First-principles data

V3Cr3Sb2 [R32]
functional: r2SCAN
remark: doubtful: a missing or small moment may come from starting with too little spin, or none
DOS near EF (about ±0.2 eV): 0.773 states/eV per atom

Mg2Sc2Co [I4/mmm], pressure: 2 GPa
functional: PBEsol+SOC
DOS near EF (about ±0.2 eV): 0.562 states/eV per atom
largest orbital moment magnitude on any atom: 0.032 μ_B

gray antimony (Sb), +4.5% [11-20]/[0001] shear strain
functional: HSE06+D3(BJ)
calculated bandgap energy: 0.00 eV
measured: unstrained Sb (amorphous): band gap = 0.1 eV

Pd7Pb [Fm-3m], pressure: 6 GPa
functional: BEEF-vdW
DOS near EF (about ±0.2 eV): 1.286 states/eV per atom

ordered Zr0.5Ti2.5S4 [Cmmm], +1.5% axial strain in the [001] direction
functional: r2SCAN
mean atomic volume: 17.3 Å3/atom

Fr2AsOF5 [I4mm], pressure: 6 GPa
functional: HSE06
remark: doubtful: two programs disagree under PBEsol
shortest As–X distance (X in the first shell): 1.646 Å

Hf4FeCu3 [Pmmm]
functional: mBEEF
remark: doubtful: it includes the strain energy of another functional's geometry
formation energy from the elements: -0.18 eV per atom

Fe6In2N [P4/mmm]
functional: HSEsol
remark: doubtful: the cells may be in different spin or electronic states, so their differences needn't come from the stated change
highest spin moment of any atom: 2.879 μ_B

C4H5BrN2O [P-1], at 1 GPa
functional: HSE12+SOC
remark: doubtful
electron effective mass: 3.06 mₑ

C13H12N2O2 [P-1]
functional: PET-OMat-S+D3(BJ) (machine-learned potential)
lowest zone-centre optic mode frequency (negative when imaginary): 29.66 cm⁻¹

GaSbSe [Cm], pressure: 2 GPa
functional: HSE06
calculated bandgap energy: 1.54 eV

Al2NbVO8 [Pmma], -1.2% biaxial strain in the (001) plane
functional: HSE06
longest center-to-vertex distance in the O coordination polyhedron: 1.837 Å
strain perpendicular to the (001) plane: 1.946 %

RbCo3O6 [C2/m]
functional: SevenNet-l3i5 (machine-learned potential)
K0: 53 GPa

Ir3Pd [Pmmn]
functional: r2SCAN
K0: 319 GPa

HfZrO4 [P4/nmm]
functional: r2SCAN
mean atomic volume: 10.8 Å3/atom

SiO2 [C2/m]
functional: PBEsol
calculated bandgap energy: 5.71 eV
measured: SiO2 (phase not stated): band gap = 9.0 eV (indirect)

PtSeO4 [Cmcm]
functional: HISS
mean atomic volume: 11.6 Å3/atom

K6OSe2 [P-3m1], +3% [1-100]/[0001] shear strain
functional: PBEsol
threshold energy for strong absorption (10 per micrometer): 2.955 eV
optical reflectivity at a wavelength of 589 nm: 14.70 %
589 nm refractive index: 2.236
imaginary part of the refractive index at 589 nm: 0.114
193 nm refractive index: 1.147
imaginary part of the refractive index at 193 nm: 1.284

Co3Cu7 [Cm]
functional: HSE06
calculated bandgap energy: 0.00 eV

MnTiCl6 [R-3], +1.12% [11-20]/[0001] shear strain
functional: LDA
remark: doubtful: the k-points may have missed a band edge, or a crossing of bands
calculated bandgap energy: 0.94 eV

Cs2RbAsF6 [Fm-3m], -1.2% isotropic strain within the (110) plane
functional: PBEsol
energy relative to the unstrained structure: 0.934 meV per atom
average in-plane normal stress (+ tensile, − compressive): -0.606 GPa

ordered Cd0.75Zn0.25Se0.25Te0.75 [P3m1]
functional: PBEsol
harmonic mean of the directional hole effective masses: 0.156 mₑ
median energy of optical excitations: 3.973 eV

ordered Mo0.25W0.75Te2 [Imm2], -1% isotropic strain within the (010) plane
functional: r2SCAN+rVV10
remark: doubtful
electron effective mass: 0.44 mₑ

Zr2AuGa3 [R-3m]
functional: r2SCAN
calculated bandgap energy: 0.00 eV

Sc2VAsO8 [Amm2]
functional: HSE06
calculated direct band gap: 4.843 eV

CdHfO3 [R-3], pressure: 6 GPa
functional: LDA
calculated direct band gap: 3.466 eV

Ni5Cu [P-6m2], +1.5% isotropic strain within the (0001) plane
functional: MEAM (force field)
energy relative to the unstrained structure: 5.834 meV per atom
average in-plane normal stress (+ tensile, − compressive): 5.395 GPa

UHf2O6 [C2/m]
functional: OFR2
total magnetic moment per atom: 0.22 Bohr magnetons per atom

Co8Sn [I4/mmm], spin-restricted
functional: WC
DOS near EF (about ±0.4 eV): 2.221 states/eV per atom

CuBSSe [Cc], +0.8% isotropic strain within the (100) plane
functional: r2SCAN
calculated direct band gap: 1.651 eV

Ir3CuZn4 [Cmcm]
functional: r2SCAN
formation energy from the elements: -0.22 eV per atom

Ti2W2Co2NiPt [Cmmm]
functional: HSE06
calculated bandgap energy: 0.00 eV